First-principles data

| Compound | Space group | Functional | Result |
|---|---|---|---|
| Al3AuLa2 | P63/mmc | r²SCAN | plasma frequency 3.41 eV; rms Fermi velocity 5.06 ×10⁵ m/s; resistivity times mean free path 22.7 ×10⁻¹⁶ Ω m²; lowest plasma frequency 2.90 eV; highest plasma frequency 4.24 eV; resistivity times mean free path along best axis 15.3 ×10⁻¹⁶ Ω m² |
| AuAlS2 | R-3m | r²SCAN shifted to the HSE06 gap | refractive index at long wavelengths 2.62; electronic permittivity 6.86; refractive index at 589 nm 2.79; birefringence at long wavelengths 0.287; birefringence at 589 nm 0.272; onset of direct absorption at 1 per μm 3.04 eV |
| Cl5Cs2FHf | I4mm | r²SCAN+rVV10 | mean electron mass 2.00 electron masses |
| Ga5PdSc3 | P-62m | r²SCAN | nearest neighbours (Ga–Ga) 2.55 Å; nearest neighbours (Pd–Ga) 2.62 Å; nearest neighbours (Sc–Pd) 2.81 Å |
| PbGaBrCl2 | P21/m | r²SCAN+rVV10 shifted to the HSE06 gap | onset of direct absorption at 1 per μm 4.02 eV; theoretical onset above band gap 0.33 eV; onset of direct absorption at 10 per μm 4.39 eV; direct absorption at 589 nm 0.00 per μm; efficiency of an ideal solar cell 0.5 μm thick by direct absorption 0.1 % |
| Nb5Zn | Cmmm | r²SCAN | mean Bader charge (Nb) 0.15 e; mean Bader charge (Zn) -0.73 e |
| Cl6ThTl2 | P21/c | HSE06 | theoretical band gap 5.20 eV |
| Zn2Ti2SnO7 | Cmcm | r²SCAN | electron density of states mass 2.6 m_e; effective density of conduction states at 300 K 1e+20 per cm³; distance to the next conduction band 0.07 eV; hole mass 2.6 m_e; hole density of states mass 4.3 m_e; effective density of valence states at 300 K 2.2e+20 per cm³ |
| FeO10Si4Sr | P4/ncc | HSE06 | theoretical band gap 4.22 eV |
| AlV4Zn | P4/mmm | r²SCAN | states at the Fermi level 0.54 per eV per atom |
| Co3Ni3Ti2 | Pmmm | r²SCAN | magnetisation 0.33 T; spin polarisation at Fermi level -79 % |
| HfO6ScTa | P42nm | r²SCAN | gap slope with pressure 16.5 meV/GPa; theoretical gap slope with log volume -3.57 eV; theoretical least direct gap slope with log volume -2.37 eV; hydrostatic bulk modulus 216 GPa |
| Co12Lu2P7 | P-6 | r²SCAN | resistivity times mean free path along worst axis 73.2 ×10⁻¹⁶ Ω m²; spin polarisation of current 38 % |
| Ba2CrS6Ta | R-3m | r²SCAN | field gradient Vzz (Cr) -0.54 ×10²¹ V/m²; field gradient's asymmetry (Cr) 0.16; quadrupole coupling size (Cr) 1.96 MHz; highest NQR line (Cr) 0.985 MHz |
| BaO12Pu3Rb2 | P-1 | r²SCAN+U | other spins edge below the valence band top 0.26 eV; other spins edge above the conduction band bottom 0.04 eV |
| Pd2YZr | Amm2 | r²SCAN | nearest neighbours (Y–Pd) 2.78 Å; nearest neighbours (Zr–Pd) 2.87 Å |